Calculated properties

[HISS+SOC] Hf2Zr2C3O (R-3m), at 15 GPa: calculated band gap = 0.00 eV
[PBEsol] Zn₅S₃Se₂ (R3m): calculated band gap = 1.40 eV
[PBEsol] Ga₆Hg₂CdHf₃ (C2/m), 3 GPa: calculated band gap = 0.00 eV
[PBEsol] InVHf₂ (P4/mmm), (001) biaxial strain, ε = -0.5%: calculated band gap = 0.00 eV